When B20-structured CoSi(001) / TiN(111) (N-terminated) coincidence interface containing interstitial C (most stable interstitial site, one solute atom per 1.15 nm², matched at 6:15 surface cells, rotated by 0°, TiN strained by 1.5% and -2.4%) is calculated with DFT-r2SCAN (remark: not checked against measurements; an idealized interface, with no sites tried inside the TiN; may not be fully relaxed; the host has moments that may be an artifact; the interface was relaxed in a higher electronic state), the ΔE for moving the solute from an interstitial site in bulk CoSi to the segregation site (negative = downhill) is -3.95 eV.